Calculated properties

| Crystal | Symmetry | Case | Method | MLIP adsorption energy of H (MLIP-relaxed structure, no DFT relaxation) [eV] |
|---|---|---|---|---|
| ZnRuP2O7 | P21/c | (110) surface | learned potential, on a structure that it relaxed and DFT didn't | -0.09 |